Simulation summary

| compound | system | theory | remark | log10 of the net rate per site in s⁻¹, ignoring competing reactions (150 °C) | log10 of the net rate per site in s⁻¹, ignoring competing reactions (250 °C) | log10 of the net rate per site in s⁻¹, ignoring competing reactions (350 °C) |
|---|---|---|---|---|---|---|
| methylated amorphous SiO₂ as a model for SiOCH, with 2.8 Si–CH₃ nm⁻² and 1.4 OH nm⁻² | reaction O-H* + Ru(chd)(CO)3 → O-Ru(CO)3(chd·H)* (Ru(chd)(CO)3 = tricarbonyl(1,3-cyclohexadiene)ruthenium) at a full inhibitor layer of acetic acid (bound by AcOH + OH* → C2H3O2* + H2O; 0.7 per nm²), 1.45 nm² slab cell, gas phase at 10 Pa | transition-state theory on HSE06-D3(BJ)//r²SCAN+rVV10 | not checked against measurements; a higher saddle may lie on the way; an unconfirmed saddle; one patch of a glass that a learned potential made; the product can fall back, so it assumes a further step that takes 1 s; the slab may have a lower form; with estimated vibrations | -40.4 | -35.7 | -32.5 |